Computed values

Ti diffusion along the Σ5(310)[001] STGB in fcc Al was studied in RPBE (remark: the same calculation in r2SCAN missed its lab check; may depend on the cell's width), where its migration barrier of the pair of substitutional Ti and a vacancy on Al sites (along [1-30]) equals 1.12 eV.